r²SCAN gives Zr3Mo3N4 (space group R32) a length of lattice vector a of 5.296 Å and a cell parameter along the c axis of 15.71 Å.